First-principles data

1. SnGeSeTe in R3m, rhombohedral, +1.5% biaxial strain in the (0001) plane: PBEsol volume 26.7 Å³ per atom
2. ZnBr3 in C2: PBEsol (remark: without LO-TO splitting) top optical phonon 224 cm⁻¹
3. tetragonal scheelite LuNbO4: HSE06 calculated smallest direct gap 5.576 eV
4. In4P3Sb in Amm2, orthorhombic, +1.5% biaxial strain in the (100) plane: PET-MAD-S 1.6 (machine-learned potential) lowest optical phonon at the zone centre (negative if imaginary) 41.13 cm⁻¹